[WC] Cs4Rb4ZnHgBi4 [C2/m], pressurized to 1.5 GPa (remark: doubtful): directionally averaged hole effective mass (harmonic mean) = 1.004 m₀
[DFT (PBEsol)] Ru3Co4Ag [Cm]: formation energy per atom = 0.28 eV per atom